DFT results

DFT-r2SCAN run on K3AuSi4 (Pmmn) finished: theoretical density = 3.035 g/cc, mean nearest-neighbour distance = 2.759 Å, unit-cell parameter a = 6.690 Å, length of lattice vector b = 11.82 Å, lattice parameter c = 5.900 Å, mean separation ⟨d⟩ between silicon and its 4 closest neighbors = 2.464 Å
r2SCAN+rVV10 run on Mg₄Cd₄S₄Te₃Se (Imm2, no. 44) (remark: doubtful: it includes the strain energy of another functional's geometry) finished: formation energy per atom = -1.02 eV/atom
DFT-PBEsol run on MgZnSe₂ (P4/mmm, no. 123), (110) slab, 8.2-Å-thick slab (remark: doubtful: it includes the strain energy of another functional's geometry) finished: E_surf = 0.40 J/m2
DFT-PBE run on TaNb3O8 (Cmmm), neutral Nb vacancy (site 1 of 2), 24-atom cell finished: DOS near E_F (about ±0.4 eV) = 0.208 states/eV per atom
rSCAN run on MoSiC₂ (P3m1, no. 156), neutral Mo vacancy (site 2 of 2), 32 atoms/cell finished: DOS near E_F (about ±0.4 eV) = 0.406 states/eV per atom
DFT-PBEsol run on EuO (Fm-3m), (110) surface, 3.5 Å film (remark: doubtful) finished: DOS near E_F (about ±0.2 eV) = 1.020 states/eV per atom, spin polarization around the Fermi energy = 86.38 %
DFT-r2SCAN run on Sn2GeSi (P3m1) (remark: doubtful) finished: DOS near E_F (about ±0.4 eV) = 0.116 states/eV per atom
PBE0 run on CaSnTa₂O₇ (Imma, no. 74) finished: calculated energy gap = 2.53 eV
MACE-MPA-0 (machine-learned potential) run on Sb₄SeTe₅ (P1̄, no. 2), neutral antisite Se on the Sb sublattice (next to 1 Se and 5 Te), 30-atom cell, chemical potentials of the pure elements finished: defect formation enthalpy ΔH_f = 0.92 eV
DFT (LDA) run on NiSi, (100) film, about 8 Å thick, with Al for the outermost Si finished: DOS near E_F (about ±0.2 eV) = 0.544 states/eV per atom
DFT-PBEsol run on BiScSeTe₂, neutral Te vacancy (next to 1 Bi and 2 Sc) in a sheet, 20-atom cell, chemical potentials of the pure elements finished: defect formation enthalpy ΔH_f = 2.03 eV
DFT-PBE run on Hf2CSi (Pmn21), (100) surface, 4.8 Å film finished: DOS near E_F (about ±0.2 eV) = 0.757 states/eV per atom
PW91 run on Mg₂ZnO₃ (Immm, no. 71), neutral Zn vacancy, 30 atoms/cell finished: total spin magnetic moment of the cell = 1.999 μ_B, highest spin moment of any atom = 0.205 μ_B
DFT-PBE run on In2Al3Sb5 (R3m), (11-20) surface, 6.8 Å film finished: electron affinity χ = 4.59 eV
PBE+rVV10L run on Ta4C3 (R3m), neutral Ta vacancy (site 4 of 4), 28-atom cell, C-rich (remark: doubtful: it includes the strain energy of another functional's geometry) finished: defect formation enthalpy ΔH_f = 4.17 eV
r2SCAN+rVV10 run on Mo₂SBr₂ (Cmcm, no. 63), neutral antisite Br on the S sublattice (6-fold site), 30 atoms/cell finished: calculated width of the largest electronic gap close to E_F = 1.210 eV, calculated electronic gap between occupied and empty levels = 0.000 eV; vs measured: Mo2SBr2 (Cmcm): band gap = 1.64 eV (single crystal, direct, freshly cleaved bulk crystal surface, p-type, scanning tunneling spectroscopy)